Computed values

According to DFT (PBEsol), WAg2Cu in P4/mmm (remark: doubtful) has an average Fermi velocity of 4.437 10⁵ m/s. According to hybrid DFT (HSE06), cubic MgSn in Pm-3m (remark: doubtful) has an average Fermi velocity of 15.76 10⁵ m/s. According to DFT (r2SCAN), rhombohedral Au<sub>2</sub>InSn in R3m (remark: doubtful) has an average Fermi velocity of 10.80 10⁵ m/s. At the BLYP level, Nb2MoZn in P4/mmm (remark: doubtful) shows an average Fermi velocity of 3.738 10⁵ m/s.